DFT results

compound; system; functional; remark; energy of the initial state relative to the neutral dangling bond alone, H2 in the gas and a hole at the valence edge of GaAs [eV]
a Ga dangling bond (backed by three As) near the interface of HfO2 on GaAs(110); 1.0 Å into the GaAs from interface 1, the upper (110) face of GaAs against HfO2, total charge +1, reaction: Ga-H + H on an anion → bare Ga + H2; r²SCAN; "one path at one site in one model; the reactants have a lower arrangement; not checked against measurements"; -0.79